First-principles data

Crystal, Space group, System, Theory, Remark, Result
quaternary Heusler CrFeCoGe, F-43m, -1.6% biaxial strain in the (001) plane, PBEsol+SOC, -, "density of states within about 0.2 eV of the Fermi level 0.749 states/eV per atom; largest spin moment on one atom 1.685 μB; largest orbital moment on one atom, in size 0.026 μB"
tetragonal Ca5Au4Al, #123, -, MS-B86bl, -, density of states within about 0.2 eV of the Fermi level 0.643 states/eV per atom
tetragonal YCuSi, #129, external pressure of 6 GPa, HSE, -, density of states within about 0.2 eV of the Fermi level 0.257 states/eV per atom
tetragonal Co6IrPt, #123, -, TM, -, density of states within about 0.2 eV of the Fermi level 1.156 states/eV per atom; spin polarisation near the Fermi level -63.64 %; largest spin moment on one atom 1.907 μB
tetragonal Zr2RuGe2, #127, -, MGGAC, -, density of states within about 0.2 eV of the Fermi level 0.307 states/eV per atom
orthorhombic CrCo5, #65, -, r²SCAN, -, density of states within about 0.2 eV of the Fermi level 0.926 states/eV per atom; spin polarisation near the Fermi level -20.87 %; largest spin moment on one atom 1.714 μB
rhombohedral WC2, #166, -, HSE, -, density of states within about 0.2 eV of the Fermi level 0.219 states/eV per atom; mean Fermi velocity 10.79 10⁵ m/s; shear modulus (Hill average) 180.4 GPa; Young's modulus (Hill average) 472.8 GPa; elastic constant C11 837.0 GPa; elastic constant C12 165.2 GPa
cubic MgNbNi2, #225, -, HSE, -, density of states within about 0.2 eV of the Fermi level 0.779 states/eV per atom; mean Fermi velocity 3.656 10⁵ m/s; shear modulus (Hill average) 51.32 GPa; Young's modulus (Hill average) 138.9 GPa; elastic constant C11 208.9 GPa; elastic constant C12 132.6 GPa
hexagonal ordered Cd2PdGa0.5Al0.5, #187, -1.2% (0001) biaxial strain, GGA-PBEsol, -, "density of states within about 0.2 eV of the Fermi level 0.209 states/eV per atom; mean in-plane stress, positive in tension -2.419 GPa"
L12-ordered Au3Cu, -, +2% (110) biaxial strain, HSE, doubtful, density of states within about 0.2 eV of the Fermi level 0.267 states/eV per atom; mean Fermi velocity 10.52 10⁵ m/s
Ti3VAu2, Cm, -, HSE, -, density of states within about 0.2 eV of the Fermi level 0.600 states/eV per atom
monoclinic Tl2RuCl2Br4, #12, -0.75% (010) biaxial strain, r²SCAN, -, "density of states within about 0.2 eV of the Fermi level 0.172 states/eV per atom; spin polarisation near the Fermi level -99.72 %; largest spin moment on one atom 1.506 μB; energy relative to the unstrained cell 0.386 meV/atom; mean in-plane stress, positive in tension -0.210 GPa"
CaIrAl4Si2, P4/mmm, -, HSE, -, density of states within about 0.2 eV of the Fermi level 0.139 states/eV per atom
cubic Y3Tl, #221, -1.5% (111) biaxial strain, HSE, -, "density of states within about 0.2 eV of the Fermi level 1.298 states/eV per atom; mean Fermi velocity 2.616 10⁵ m/s; energy relative to the unstrained cell 3.862 meV/atom; mean in-plane stress, positive in tension -1.359 GPa"
orthorhombic WAlO4, #65, +0.75% (001) biaxial strain, GGA-PBEsol, -, "density of states within about 0.2 eV of the Fermi level 0.221 states/eV per atom; energy relative to the unstrained cell 1.777 meV/atom; mean in-plane stress, positive in tension 3.760 GPa"
orthorhombic LiAgInTaTe4, #16, -, DFT-LDA, -, density of states within about 0.2 eV of the Fermi level 0.476 states/eV per atom
tetragonal TaMnPd6, #123, -, OFR2, -, density of states within about 0.2 eV of the Fermi level 0.338 states/eV per atom; spin polarisation near the Fermi level 26.25 %; largest spin moment on one atom 4.074 μB
tetragonal Pd2CuAl, #123, constrained to the Pd2CuIn lattice, rMS-RPBEl, -, density of states within about 0.2 eV of the Fermi level 0.216 states/eV per atom; mean Fermi velocity 5.622 10⁵ m/s
tetragonal TiTe3, #123, constrained to the SnTe3 lattice, revTPSS, -, density of states within about 0.2 eV of the Fermi level 0.724 states/eV per atom; spin polarisation near the Fermi level 59.71 %; largest spin moment on one atom 1.661 μB
tetragonal TaW7, #123, +2% (100) biaxial strain, HSE, -, density of states within about 0.2 eV of the Fermi level 0.251 states/eV per atom
tetragonal SrFe2Se4, #87, +2.4% (001) biaxial strain, v2-sregTM, -, density of states within about 0.2 eV of the Fermi level 0.816 states/eV per atom; spin polarisation near the Fermi level 24.68 %; largest spin moment on one atom 2.058 μB
tetragonal MoRu3Si2, #123, -, HSE, -, density of states within about 0.2 eV of the Fermi level 0.245 states/eV per atom
rhombohedral Co2ZnSn4, #166, -, AM05, -, density of states within about 0.2 eV of the Fermi level 0.511 states/eV per atom
cubic NbFe2, #227, ISPIN = 1, GGA-PBEsol, -, density of states within about 0.2 eV of the Fermi level 1.494 states/eV per atom; energy relative to the ferromagnetic start 26.52 meV per Fe atom
AuCuIn2Bi4, P3m1, -, BEEF-vdW, doubtful, density of states within about 0.2 eV of the Fermi level 0.537 states/eV per atom
gamma-CuTi-type TiAg, -, "ε = +1.6% along [110], all other strain components zero", r²SCAN, -, "density of states within about 0.2 eV of the Fermi level 0.400 states/eV per atom; energy relative to the unstrained cell 2.030 meV/atom; uniaxial stress, positive in tension 2.316 GPa"
monoclinic ZrTi2WC4, #12, -, DFT-LDA, -, density of states within about 0.2 eV of the Fermi level 0.315 states/eV per atom
trigonal AuCu2InSn4, #164, -, r2SCAN-L, -, density of states within about 0.2 eV of the Fermi level 0.436 states/eV per atom
tetragonal CoGe2, #136, +3% (001) biaxial strain, r²SCAN, -, "density of states within about 0.2 eV of the Fermi level 0.547 states/eV per atom; energy relative to the unstrained cell 17.62 meV/atom; mean in-plane stress, positive in tension 5.579 GPa"
Pd5PbAs, P4/mmm, -, HSEsol, -, density of states within about 0.2 eV of the Fermi level 0.298 states/eV per atom
tetragonal Zr2WAg, #123, -, LAK, -, density of states within about 0.2 eV of the Fermi level 0.805 states/eV per atom; mean Fermi velocity 4.011 10⁵ m/s
Zr8Pt, I4/mmm, on the lattice of Ta8Pt, SCAN+rVV10, -, density of states within about 0.2 eV of the Fermi level 1.242 states/eV per atom